1. Ca2RhPdN in P4/mmm, neutral Pd-on-Ca antisite, 40-atom cell: HSE average DOS within approximately ±0.4 eV of the Fermi level 0.331 states/eV per atom
2. Sb2Ga2O4SeS in I4mm: vdW-DF2 (remark: doubtful: it includes the strain energy of another functional's geometry) E_f -1.05 eV/atom
3. tetragonal SrPtGe3 in I4mm, No. 107, (100) slab, 6.7 Å thick film: PET-OMat-S (machine-learned potential) specific surface energy 0.68 J m⁻²
4. HgMgTe2 in R3m, neutral Te-on-Hg antisite, 28-atom cell, from the pure elements: WC (remark: doubtful: it includes the strain energy of another functional's geometry) energy of formation 1.39 eV
5. orthorhombic InGaAsSb in Pmn21, No. 31, neutral As vacancy (V_As), 32-atom simulation cell, with respect to the elemental phases: r²SCAN energy of formation 2.88 eV
6. rhombohedral Zr3NbS8 in R-3m, No. 166, 2D sheet, 2-layer slab: v2-sregTM electron work function 5.49 eV
7. rhombohedral RaSrBr4 in R-3m, No. 166, neutral Br vacancy (V_Br) (4-fold site), 24-atom simulation cell: TASK computed largest energy gap near the Fermi level 3.972 eV, computed energy gap between occupied and unoccupied states 2.629 eV
8. tetragonal TaWMo5 in I4mm, No. 107, neutral Mo-on-Ta antisite defect (Mo_Ta), 35-atom simulation cell, with respect to the elemental phases: SevenNet-l3i5 (machine-learned potential) energy of formation 0.57 eV